Calculated properties

r2SCAN+rVV10 predicts that tetragonal Ag1 Cu1 Ge1 Te4 Zn1 (I-4, no. 82) has a minimum swap energy ΔE<sub>swap</sub> over pairs of unlike atoms of -0.03 eV.

DFT (r2SCAN) gives cubic Hf1 Mn1 Ni6 (Fm-3m, no. 225) a volume of 11.9 A^3/atom.

r2SCAN+U gives monoclinic Cu1 O8 P2 V1 (P2<sub>1</sub>/m, no. 11) a magnetic moment of 0.00 μB/atom.

r2SCAN+rVV10 gives trigonal Ga2 Mg2 Te5 (P-3m1, no. 164) a density ρ of 5.14 g/cm^3, an energy relative to competing phases of 26 meV atom⁻¹ and an energy of cohesion of 3.12 eV per atom.